Within PET-OMat-S (machine-learned potential), BeCdHgSe₃ (space group P3m1) is found to have an E_form of -0.42 eV atom⁻¹.
CsKTe (space group F4̄3m) was studied in HSE06, where its E_form equals -1.11 eV atom⁻¹.